Calculated properties

At the DFT-LDA level, an AlSnO3(10-10) slab in #162 (8.6 Å thin film) (remark: doubtful: it includes the strain energy of another functional's geometry) shows a surface energy of 1.36 J/m².
According to r2SCAN meta-GGA, the (100) surface of Zr2InAl in I4/mmm (6.5 Å film) has a surface energy of 1.48 J/m².
At the HSE06 hybrid DFT level, a La2SbO2(100) slab in #139 (8.0 Å thin film) (remark: doubtful: it includes the strain energy of another functional's geometry) shows a surface energy of 0.77 J/m².
According to rev-vdW-DF2, a TaNb2WC4(11-20) slab in #160 (6.3 Å thin film) (remark: doubtful: it includes the strain energy of another functional's geometry) has a surface energy of 3.33 J/m².
According to HSE06 hybrid DFT, a K2CdO2(010) slab in #60 (6.1 Å thin film) has a surface energy of 0.64 J/m².
At the HSE06 hybrid DFT level, a Ge3SeTe2(11-20) slab in #156 (10.2 Å thin film) (remark: doubtful: it includes the strain energy of another functional's geometry) shows a surface energy of 0.30 J/m².
According to HSE06 hybrid DFT, a MgRuO4(001) slab in #13 (10.1 Å thin film) (remark: doubtful: it includes the strain energy of another functional's geometry) has a surface energy of 0.58 J/m².
According to DFT-LDA, a Cs2Rb2HgBi2(11-20) slab in #166 (9.5 Å thin film) (remark: doubtful: it includes the strain energy of another functional's geometry) has a surface energy of 0.24 J/m².